[r2SCAN meta-GGA] hexagonal intermetallic YPd3Ga2 (P63/mmc): width of hyperbolic range = 0.00 eV, mean interband ε2 from 800 to 2500 nm = 35